PET-OMat-S (machine-learned potential) run on MoW4Nb (P3m1), neutral V_Mo, supercell size: 36 atoms, reference: pure elements finished: E_form = 4.12 eV
r2SCAN+rVV10 run on GaInSe2 (P-6m2), neutral In_Se (site 1 of 4), supercell size: 48 atoms, reference: pure elements finished: E_form = 2.99 eV
hybrid DFT (HSE06) run on PMCA SnZnCu2S4, neutral V_Sn, supercell size: 32 atoms, reference: pure elements (remark: doubtful: it includes the strain energy of another functional's geometry) finished: E_form = 5.57 eV
DFT-PBEsol run on Zn3BeS2Se2 (Cmm2), neutral V_Zn (site 2 of 2), supercell size: 32 atoms, reference: pure elements finished: E_form = 3.49 eV
r2SCAN+D3(BJ)-ATM run on GaInSc3N5 (R3m), neutral V_Sc (site 2 of 3), supercell size: 40 atoms, reference: pure elements (remark: doubtful: it includes the strain energy of another functional's geometry) finished: E_form = 10.54 eV
r2SCAN+SOC run on BiNa2Cs (Pmmn), neutral V_Na, supercell size: 32 atoms, reference: pure elements (remark: doubtful: it includes the strain energy of another functional's geometry) finished: E_form = 0.87 eV
SevenNet-0 (machine-learned potential) run on GaZn2Y3 (P4/mmm), neutral V_Zn, supercell size: 24 atoms, reference: pure elements finished: E_form = 1.17 eV
DFT-PBEsol run on SnCrRbSe4 (Pm), neutral V_Se (site 3 of 4), supercell size: 28 atoms, reference: pure elements finished: E_form = 2.16 eV
DFT (r2SCAN) run on Ca5As4P4 (C2/m), neutral Li_i, supercell size: 26 atoms, reference: pure elements (remark: doubtful) finished: E_form = 0.46 eV
DFT (LDA) run on BiLaO3 (P21/c), neutral V_Bi, supercell size: 40 atoms, reference: pure elements (remark: doubtful: it includes the strain energy of another functional's geometry) finished: E_form = 3.44 eV
r2SCAN+rVV10+SOC run on AlIn2Te4 (I-42m), neutral Al_i, supercell size: 28 atoms, reference: pure elements (remark: doubtful: it includes the strain energy of another functional's geometry) finished: E_form = 1.29 eV
MS-PBEl run on Ga3InTe3S (P3m1), neutral In_i, supercell size: 32 atoms, reference: pure elements (remark: doubtful: it includes the strain energy of another functional's geometry) finished: E_form = 1.27 eV
r2SCAN+D3(BJ) run on Nb5Ta8 (P-1), neutral V_Ta (site 3 of 4), in the tantalum-rich limit, using a cell of 26 atoms (remark: doubtful: it includes the strain energy of another functional's geometry) finished: E_form = 3.66 eV
DFT (r2SCAN) run on Na2MnSiO4 (Pc), neutral Na vacancy (site 2 of 2), 32-atom cell, from the pure elements finished: E_form = 3.02 eV
DFT-PBEsol run on EuSeO3Cl (Pnma), neutral Se_Cl, supercell size: 24 atoms, reference: pure elements finished: E_form = 2.64 eV
DFT (r2SCAN) run on AlGaIn3Sb5 (Imm2), neutral V_In (site 2 of 3), supercell size: 30 atoms, reference: pure elements finished: E_form = 2.83 eV